{"formula": "ordered In0.5Ga0.5AlO3", "sg": "R3", "case": "at a pressure of 5 GPa", "xc": "HSE06@PBE", "theoretical minimum direct band gap [eV]": 5.293}
{"formula": "MgCd2ZnTe4", "sg": "Pm", "case": "at 4.5 GPa", "xc": "DFT-PBEsol", "theoretical minimum direct band gap [eV]": 1.212}
{"formula": "Al5GaN3P3", "sg": "Cm", "case": "(001) biaxial strain, ε_∥ = +1%, ε_⊥ = 0", "xc": "PBE0@PBE", "theoretical minimum direct band gap [eV]": 1.733}
{"formula": "cinnabar-type HgTe", "xc": "GW (G₀W₀@PBE)", "theoretical minimum direct band gap [eV]": 1.202, "observed": "HgTe (F-43m): band gap = 0.0 eV (300 K)"}
{"formula": "PbGeZrTiO6", "sg": "Pmm2", "xc": "HSE03", "theoretical minimum direct band gap [eV]": 3.834}
{"formula": "PbMgGe2N4", "sg": "Cm", "xc": "DFT-PBEsol", "theoretical minimum direct band gap [eV]": 1.391}
{"formula": "WIn6O12", "sg": "R-3", "case": "-0.5% uniaxial deformation along [1-100]", "xc": "DFT-PBEsol", "theoretical minimum direct band gap [eV]": 2.142}
{"formula": "Sn2SiS4", "sg": "P21/c", "case": "ε = +4.5% along [010], all other strain components zero", "xc": "rev-vdW-DF2", "theoretical minimum direct band gap [eV]": 2.013, "observed": "unstrained Sn2SiS4 (monoclinic, P21/c): band gap = 2.0 eV"}
{"formula": "ordered Sn0.5Ge0.5O2", "sg": "Cmmm", "case": "+1.5% uniaxial deformation along [100]", "xc": "DFT-PBEsol", "theoretical minimum direct band gap [eV]": 0.832}
{"formula": "defect chalcopyrite Ga2ZnSe4", "case": "[110], [001] shear strain component = +0.75%", "xc": "DFT-PBEsol", "theoretical minimum direct band gap [eV]": 1.422, "observed": "unstrained Ga2ZnSe4 (defect chalcopyrite, I-4): band gap = 2.2 eV (298 K, approximate)"}
{"formula": "ordered HfS1.5Se0.5", "sg": "P3m1", "case": "+3% biaxial strain parallel to (0001)", "xc": "DFT-HSE06", "theoretical minimum direct band gap [eV]": 2.255}
{"formula": "TiF2Cl2", "sg": "Cmmm", "case": "+0.5% biaxial strain parallel to (010)", "xc": "PBE0", "theoretical minimum direct band gap [eV]": 3.412}
{"formula": "1T-HfS2", "case": "-1% biaxial strain parallel to (0001)", "xc": "GW (G₀W₀@PBE)", "theoretical minimum direct band gap [eV]": 2.709}
{"formula": "ordered Cd0.5Zn0.5O", "sg": "P3m1", "case": "-1.5% biaxial strain parallel to (0001)", "xc": "DFT-HSE06", "theoretical minimum direct band gap [eV]": 0.844}
{"formula": "AlB7Sb8", "sg": "Pmm2", "xc": "rev-vdW-DF2", "remark": "doubtful: the gap is so narrow that the bands may be crossed or inverted", "theoretical minimum direct band gap [eV]": 0.165}
{"formula": "rutile TiO2", "sg": "P42/mnm", "case": "+1% biaxial strain in the (001) plane", "xc": "GW (G₀W₀@PBEsol)", "theoretical minimum direct band gap [eV]": 3.392, "observed": "unstrained TiO2 (rutile, P42/mnm): smallest direct gap = 3.2 eV"}